First-principles data

Hf2Si2O5N2 in the amorphous state, reaction Hf-N + NH3 → Hf-NH2 + H-N of one molecule with one Hf-N bond, lowest-lying among such bonds considered
functional: r2SCAN+rVV10
remark: this method missed its lab check on reaction energies; a learned potential made the glass; the search is unsure in glasses with a metal; the attacked bond doesn't fully break
reaction energy relative to the gas-phase molecule and the pristine glass (negative = exothermic): -1.53 eV

Si0.5Ge0.5(100)-(2×1):Cl (1 Cl per dimer atom), reaction Cl* + GeH4 → H* + GeH3Cl, supercell area of 1.22 nm²
functional: HSE06-D3(BJ)//r2SCAN+rVV10
remark: not checked against measurements; one random arrangement of the alloy
reaction energy before product desorption, relative to the separated reactants: -0.05 eV
ΔE_rxn (separated reactants → separated products): 0.07 eV
byproduct desorption energy, E_des: 0.12 eV

dimer-reconstructed Si(100)-(2×1) surface with each dimer atom capped by one H, etch step (*O)2(*SiH)SiH + F2(g) → (*O)2SiHF + *SiHF (F2 breaking the Si-Si dimer bond; O inserted in two of its back bonds), cell area 1.18 nm²
functional: rev-vdW-DF2//r2SCAN+rVV10
remark: not checked against measurements
reaction energy with the separated reactants as the zero of energy: -8.30 eV
product energy relative to the isolated reactants, at the most favourable site found: -8.36 eV

the reaction COOH* → CO* + OH* on Co/Si-terminated CoSi2(110)
functional: r2SCAN+rVV10//rev-vdW-DF2
remark: not checked against measurements
ΔE_rxn (species adsorbed separately): -1.09 eV

*CH3 + *O → *CH2 + *OH on Ir(211)
functional: rev-vdW-DF2
remark: not checked against measurements
ΔE_rxn (species adsorbed separately): -0.15 eV

hydrogenated amorphous silicon, with 10% H (modelled as H12Si108), reaction Si-H + H2O → Si-OH + H2 of one molecule with one Si-H bond, at one 1.49 Å bond picked as typical, with the attacked Si bonded to H at 1.49, H at 1.49, Si at 2.30 and Si at 2.30 Å, and the leaving H to 1 Si
functional: r2SCAN on r2SCAN+rVV10 geometries
remark: the same calculation in r2SCAN+rVV10 missed its lab check on reaction energies; a learned potential made the glass; some cells of the glass have a lower form
reaction energy (relative to the gas-phase molecule and pristine glass, by-product in the gas phase, negative if exothermic): -0.42 eV

reaction Ta((CH3)3CN)(NH3)* → Ta((CH3)3CN)(NH2)* + H* on N-terminated ε-TaN(10-11)
functional: r2SCAN+rVV10//rev-vdW-DF2
remark: this method puts whole depositions too far uphill
ΔE_rxn (species adsorbed separately): -1.77 eV

reaction Rh(C2H4)2(Cp)* → Rh(C2H4)(Cp)* + C2H4* on Rh(111)
functional: optB88-vdW//rev-vdW-DF2
remark: this method puts whole depositions too far uphill
ΔE_rxn (species adsorbed separately): -1.59 eV

methylated amorphous SiO2 as a model for SiOCH, with 2.8 Si–CH3 nm⁻² and 1.4 OH nm⁻², reaction O-H* + Ru(EtCp)2 → O-Ru(EtCp)* + EtCpH (Ru(EtCp)2 = bis(ethylcyclopentadienyl)ruthenium) at a full inhibitor layer of benzoic acid (bound by PhCOOH + OH* → C7H5O2* + H2O; 0.7 per nm²), supercell area of 1.45 nm²
functional: r2SCAN+rVV10
remark: not checked against measurements; one patch of a glass that a learned potential made; the slab may have a lower form
reaction energy before product desorption, relative to the separated reactants: 1.00 eV

Ru(0001) with 1.0 F per nm² on its terrace, etch step *RuO3 + *F → RuO3F(g) (the Ru is an adatom, and takes F from the terrace), 1.01 nm² cell
functional: RPBE//r2SCAN+rVV10
remark: not checked against measurements; other bonds change too; the open-shell product is less sure
reaction energy to the separated products: 3.72 eV

Ir(CH3CH(CH2)CH3)(CO)3* → Ir(CO)3* + CH3CH(CH2)CH3* on the Al/Ir-terminated IrAl(110) surface
functional: optB88-vdW//rev-vdW-DF2
remark: this method puts whole depositions too far uphill
ΔE_rxn (species adsorbed separately): -0.10 eV

clean TiN(100), reaction [C4H9O3P]H* + RuO4 → [C4H9O3P]ORuO2(OH)* at a full inhibitor layer of butylphosphonic acid (bound by BuPO3H2 → PC4H10O3* + ½ H2; 5.6 per nm²), supercell area of 1.78 nm²
functional: rev-vdW-DF2//r2SCAN+rVV10
remark: not checked against measurements; its electronic state is in doubt
reaction energy before product desorption, relative to the separated reactants: -1.20 eV

amorphous InGaZnO4 with 6.9 OH per nm², reaction O-H* + O-AlMe(OiPr)* → (O)2Al(OiPr)* + CH4 (later ligand exchange; following O-H* + AlMe2(OiPr) → O-AlMe(OiPr)* + CH4; the grafted Al is bonded to two O of the surface), 1.16 nm² cell
functional: RPBE//r2SCAN+rVV10
remark: not checked against measurements; one patch of a glass that a learned potential made
reaction energy to the separated products: 0.06 eV
reaction energy to infinitely separated products (best site among those sampled): -0.26 eV
pre-desorption reaction energy (to adsorbed products): 0.18 eV
E_des (product): -0.12 eV

splitting of chemisorbed CHCHCHCHC into adsorbed CCHCHCHC and a hydrogen adatom on Al-terminated θ-CuAl2(001)
functional: r2SCAN+rVV10//rev-vdW-DF2
remark: not checked against measurements
ΔE_rxn (species adsorbed separately): 0.23 eV

the reaction BCl* + H* → HCl* + B* on W(110)
functional: optB88-vdW//rev-vdW-DF2
remark: not checked against measurements
ΔE_rxn (species adsorbed separately): 1.81 eV

amorphous Al2O3 surface bearing 7.2 OH groups per nm², reaction OH* + HCOOH → O2CH* + H2O, supercell area of 1.11 nm²
functional: rev-vdW-DF2//r2SCAN+rVV10
remark: not checked against measurements; one patch of a glass that a learned potential made; the slab has a lower form
reaction energy before product desorption, relative to the separated reactants: -1.11 eV

decomposition of surface-bound C2H4 to 2 surface-bound CH2 fragments on the Mo(110) facet
functional: RPBE//rev-vdW-DF2
remark: not checked against measurements
ΔE_rxn (species adsorbed separately): -0.06 eV

loss of one H atom from adsorbed COH to the Co(0001) surface, leaving CO* and H*
functional: rev-vdW-DF2
remark: not checked against measurements
ΔE_rxn (species adsorbed separately): -0.88 eV

Si(001)-2×1 surface with a single subsurface C atom beneath the reactive site, otherwise clean, reaction SiH2Cl* → SiH2* + Cl* (decomposition of an adsorbed fragment; the group's Cl moves to a surface Si atom that is two bonds from its site, and its Si atom bonds to a surface Si atom that is two bonds from its site) at the two atoms of one dimer (Si-SiH2Cl and Si-Cl), surface supercell of 2.36 nm²
functional: rev-vdW-DF2//r2SCAN+rVV10
remark: not checked against measurements; a state with two lone dangling bonds may have a lower, spin-polarized form; other bonds change too
E_rxn: 0.29 eV

reaction Ir(EtCp)(cod)* → Ir(EtCp)* + cod* on Si-terminated IrSi(011) (axes b < a < c), cod: 1,5-cyclooctadiene
functional: RPBE//rev-vdW-DF2
remark: this method puts whole depositions too far uphill
ΔE_rxn (species adsorbed separately): -1.86 eV

Cu2O(100) with 5.6 bridging OH per 100 Å² (model for the native oxide on copper), reaction HfCl4 → HfCl3* + Cl* at a full inhibitor layer of aniline (bound by aniline + OH* → C6H6N* + H2O; 4.2 per nm²), less one molecule per cell,, supercell area of 1.43 nm²
functional: r2SCAN+rVV10
remark: not checked against measurements
reaction energy before product desorption, relative to the separated reactants: -1.75 eV

amorphous TiO2 with 4.1 OH per nm², reaction Ru(EtCp)(NC4H4) → RuC11H13N(H)* (in which the surface's O-H bond parts, with what it took from the surface in brackets; Ru(EtCp)(NC4H4) = (ethylcyclopentadienyl)(pyrrolyl)ruthenium), 1.46 nm² cell
functional: r2SCAN+rVV10
remark: not checked against measurements; one patch of a glass that a learned potential made
reaction energy before product desorption, relative to the separated reactants: -1.74 eV

CaMgSi2O6 in the amorphous state, reaction Si-O + H2O → Si-OH + H-O of one molecule with one Si-O bond, attack on the Si of an SiO5 unit at one 1.7 Å bond chosen for a low saddle point, leaving O shared by 2 Si with a bridging angle of 126°
functional: PBE0-D3(BJ) on r2SCAN+rVV10 geometries
remark: the same calculation in r2SCAN+rVV10 missed its lab check on reaction energies; a learned potential made the glass; other bonds change too; the search is unsure in glasses with a metal
reaction energy relative to the gas-phase molecule and the pristine glass (negative = exothermic): -0.77 eV

elementary step CH3CHCH2* → CH3CHCH* + H* on the Si-terminated (011) surface of MnP-type RhSi (axes b < a < c)
functional: optB88-vdW//rev-vdW-DF2
remark: not checked against measurements
ΔE_rxn (species adsorbed separately): 0.20 eV